First-principles data

HSE06 gives BaCaIrZn6 (P3m1, no. 156) a V/N of 20.6 Å³ per atom.